We ran HSE06 on Al4 In3 N8 Sc1 (C2, monoclinic) and found that its computed largest gap near EF is 3.039 eV and its computed E_gap (HOMO-LUMO) is 3.039 eV. We ran GGA-PBEsol on Si_Ga (site 4 of 6) in As1 Ga3 P2 (P3m1, trigonal) (substitution level 1/18) and found that its computed largest gap near EF is 0.664 eV and its computed E_gap (HOMO-LUMO) is 0.000 eV. We ran HISS on phenacite-type Zn2GeO4 and found that its computed largest gap near EF is 5.090 eV and its computed E_gap (HOMO-LUMO) is 5.090 eV. Measurements on it find a band gap of 4.68 eV. When Ru_In (site 1 of 4) in Al1 As1 In2 P2 (P3m1, trigonal) (substitution level 1/16) is calculated with HSE06 (remark: doubtful), the computed largest gap near EF is 0.267 eV, the net spin magnetisation per cell is 0.500 Bohr magnetons and the largest on-site spin moment is 0.369 Bohr magnetons.